Calculated properties

When O(S) in zinc-blende SZn is calculated with DD-RSH-CAM, the shortest O–Zn bond length, q = 0 is 2.05 Å and the magnitude of the O displacement from its lattice site for defect charge 0 is 0.00 Å.